Simulation summary

According to HSE06, the Ca(Hf)–Ta(Hf) complex in monoclinic HfO2 (P21/c) (charge -2, spin 1/2, about C1 symmetry, nucleus: Hf with 7 O at 2.06 to 2.25 Å, 3.43 Å from the atom with the most spin) has a net spin within the atom's Voronoi cell of 0.010 electrons and a d-orbital spin population in the atom's PAW sphere of 0.009 electrons.
According to r2SCAN-D4//ωB97X-D3(BJ), the gas-phase abstraction Cu(P(CH3)3)(acac) + OH → Cu(CH3C(O)CHC(CH2)O)(P(CH3)3) + H2O (acac: acetylacetonate) (remark: the same calculation in ωB97M-V missed its lab check on transition metals' reaction enthalpies) has an enthalpy of reaction at 298 K of -106.9 kJ mol⁻¹.
According to r2SCAN, an O atom (neighbours In at 2.07 Å (which has 5 O), In at 2.14 Å (4 O), In at 2.20 Å (6 O); 2.36 Å from the defect) at an O vacancy (charge +2; the missing O was bonded to 4 In; nearest metals In at 2.2 Å, In at 2.5 Å, In at 2.5 Å, In at 2.6 Å and In at 3.1 Å) in amorphous phase of In-Ga-Zn-O with 4:1:1 cation stoichiometry (remark: such values missed their lab check; a learned potential made the glass) has an oxygen-17 quadrupolar coupling C_Q of 3.58 MHz and a quadrupolar asymmetry parameter η_Q of 0.55.
According to r2SCAN on HSE06 geometries, the S(N)–Sc(Al) complex in wurtzite AlN (P63mc) (charge 0, spin 1/2, about Cs symmetry, nucleus: Al with 4 N at 1.84 to 1.91 Å, 3.1 Å from the atom with the most spin, mean of 2 alike) (remark: the isotropic part lacks core polarization) has a ²⁷Al isotropic hyperfine coupling constant of 1.36 MHz and a ²⁷Al anisotropic hyperfine constant b (A∥ = a + 2b) of 2.29 MHz.